[HSE06] lithium manganese antimonide (LiMnSb) (No. 129) (remark: not the ground state; doubtful: it includes the strain energy of another functional's geometry): formation energy from the elements = -0.38 eV/atom
[PBEsol] barium scandium aluminum oxide (Ba2ScAl3O8) (No. 143): formation energy from the elements = -3.10 eV/atom